Calculated properties

Task: estimate the vdW-DF2 result for Ca2CuO2F2 (I4/mmm).
Answer: lowest zone-center optical phonon frequency (negative if imaginary) -123.3 cm^-1

Task: estimate the PBEsol+D3(BJ) result for ordered In0.4Al0.6P0.8As0.2 (Imm2) (remark: doubtful: it includes the strain energy of another functional's geometry).
Answer: heat of formation -0.34 eV per atom

Q: What does GGA-PBEsol give for ordered Sn0.5Ge0.5P (I-42d)?
A: The average volume per atom is 21.6 A^3/atom.

Task: estimate the GGA-PBEsol result for ThTeF2 (Pmmn) (-2.4% uniaxial strain along [001]) (remark: without LO-TO splitting).
Answer: top zone-centre optical mode 385 cm^-1